First-principles data

Q: What does r²SCAN give for Ag2CrO4 in Fd-3m (remark: without LO-TO splitting)?
A: The highest zone-center phonon frequency is 838 cm⁻¹.